DFT results

Ag₉Cu [Pmmm] by PET-OMat-S (machine-learned potential) => volume 17 Å³/atom
OsTlO₃ [R-3] by GGA-PBEsol => volume 16 Å³/atom